Computed values

## Mg2CdCaS4 [Cm]
PW91 results
hole effective mass (harmonic mean over directions): 1.682 mₑ

## IrAl2 [P4/mmm]
RPBE results
near-Fermi-level density of states (DOS, window half-width ≈ 0.2 eV): 0.314 states/eV per atom
average Fermi velocity: 8.608 10⁵ m/s

## tetragonal barium titanate
DFT-PBEsol results
theoretical VBM–CBM gap: 1.85 eV
observed: band gap = 3.1 eV (single crystal)

## t-hafnium oxide
DFT (r2SCAN) results
remark: doubtful: it includes the strain energy of another functional's geometry
energy relative to the Pca21 phase: 26.68 meV/atom